DFT results

Zr2NbB6 (P6/mmm) was studied in DFT (r2SCAN), where its E_f equals -1.0 eV/atom. Ce3RhPt2InPb2 (Amm2) was studied in DFT (r2SCAN), where its E_f equals -0.9 eV/atom. Pr9Sb5O5 (P4/n) was studied in r2SCAN+rVV10, where its E_f equals -2.4 eV/atom. Ti8In (I4/mmm) was studied in DFT (r2SCAN), where its E_f equals -0.1 eV/atom. Ce2Ru2Sn (Cmmm) was studied in DFT (r2SCAN), where its E_f equals -0.6 eV/atom. Within DFT (r2SCAN), Ba7Au5 (C2/m) is found to have an E_f of -0.7 eV/atom. Within DFT (r2SCAN), Ca2Rh5Ga4 (Fmmm) is found to have an E_f of -0.7 eV/atom. Within r2SCAN+rVV10, NaAgHgBr4 (Imma) is found to have an E_f of -0.8 eV/atom. Au2In2Sn (Cmcm) was studied in DFT (r2SCAN), where its E_f equals -0.2 eV/atom. Cs3CeAc2Te6 (C2/m) was studied in r2SCAN+rVV10, where its E_f equals -1.7 eV/atom. Np2H2SeS (P-3m1) was studied in DFT (r2SCAN), where its E_f equals -1.5 eV/atom. Within r2SCAN+rVV10, Gd2Sc2BI5 (C2/m) is found to have an E_f of -1.2 eV/atom. Within DFT (r2SCAN), Ti2RhCu (P4/mmm) is found to have an E_f of -0.4 eV/atom. Within r2SCAN+rVV10, Ba3Au2Bi4 (C2/m) is found to have an E_f of -0.8 eV/atom. Within DFT (r2SCAN), ScMg2Cu (Cmcm) is found to have an E_f of -0.1 eV/atom. K2LiTbCl6 (P21/c) was studied in r2SCAN+rVV10, where its E_f equals -2.5 eV/atom. Within r2SCAN+U, AgCrF4 (Cmmm) is found to have an E_f of -2.4 eV/atom. Within r2SCAN+rVV10, RbEuCl3 (R3c) is found to have an E_f of -2.6 eV/atom. NaTlPuCl6 (P-31c) was studied in r2SCAN+rVV10, where its E_f equals -1.9 eV/atom. YNi2Ga3 (P6/mmm) was studied in DFT (r2SCAN), where its E_f equals -0.6 eV/atom. Within r2SCAN+rVV10, C11H9ClN2O4 (P-1) is found to have an E_f of -0.1 eV/atom. Within DFT (r2SCAN), Ta2VCo9 (P4/mmm) is found to have an E_f of -0.1 eV/atom. Ga2SbOCl7 (P21/m) was studied in r2SCAN+rVV10, where its E_f equals -1.4 eV/atom. Sc2PdSe (Cmcm) was studied in DFT (r2SCAN), where its E_f equals -1.3 eV/atom.